DFT results

Hf2CSi [P63/mmc], neutral Hf vacancy, 32-atom cell / GGA-PBEsol / density of states within about 0.4 eV of the Fermi energy 0.304 states/eV per atom
Mn2Ni3Ge [#166], neutral Ni antisite on the Ge site (NiGe), 24-atom cell / HSEsol / density of states within about 0.4 eV of the Fermi energy 0.381 states/eV per atom / spin polarization around the Fermi energy -31.88 % / net μ_spin per cell 40.95 μ_B / highest spin moment of any atom 4.290 μ_B
Mo4SSeTe6 [#1], Sc-for-Mo substitution (ScMo) (site 2 of 4), 1 in 16 / rVV10 (remark: doubtful: it relaxed to a cell whose proportions differ from the given one's by over 8%) / net μ_spin per cell 0.709 μ_B / highest spin moment of any atom 0.194 μ_B
Co2NiCu3 (11-20) surface [#156], 7.4 Å film / GGA-PBEsol / density of states within about 0.2 eV of the Fermi energy 1.000 states/eV per atom / spin polarization around the Fermi energy -65.08 % / highest spin moment of any atom 1.899 μ_B
stannite Cu2HgSnTe4 / r²SCAN (remark: doubtful: the k-mesh, or the interpolation on it, may be too coarse) / unit cell dimension a 6.292 Å / lattice parameter c 12.29 Å [expt.: a = 6.162 Å (tetragonal)]
ZnCdO2 [Cm] / B1WC / energy relative to the composition-weighted average of ZnO and CdO in their P63mc forms 7.915 meV per atom
PtCoGa [#2] / GGA-PBEsol / density of states within about 0.4 eV of the Fermi energy 0.921 states/eV per atom / spin polarization around the Fermi energy -56.26 % / highest spin moment of any atom 1.375 μ_B
Ca2Ni [#63] / HSE (remark: doubtful: it includes the strain energy of another functional's geometry) / E_f -0.03 eV/atom